According to r²SCAN+rVV10, an isolated slab with 2 metal-atom layers built from bulk non-polar Pbcn HfO2 in the (111) orientation (indices defined for lattice constants 4.9, 5.7, 5.2 Å, nothing adsorbed) (remark: not checked against measurements; it may have no barrier to the lower form; only metastable) has a surface energy (mean of both faces) of 1.7 J/m², an energy relative to the bulk monoclinic (P21/c) phase of 1373.5 meV per cation, an energy above the lowest structure found for this film of 74 meV per cation and a magnitude of the difference between its faces' vacuum levels of 0.00 eV.

According to r²SCAN+rVV10, a free-standing (100) film of 6 cation layers cut from antipolar orthorhombic (Pbca) Hf0.5Zr0.5O2 (indexed on a 10.0 × 5.2 × 5.1 Å cell, Hf and Zr in alternate planes, with 1 × (3 O replaced by 2 N) on each face per 27 Å² cell) (remark: not checked against measurements) has a surface energy (mean of both faces, relative to the crystal and free NH3 and H2O at 0 K) of 5.4 J/m², an energy relative to the bulk monoclinic (P21/c) phase and free NH3 and H2O at 0 K of 1499.4 meV per cation, an energy of the crystal that it was cut from relative to the bulk monoclinic (P21/c) phase of 21.6 meV per cation and a magnitude of the difference between its faces' vacuum levels of 1.34 eV.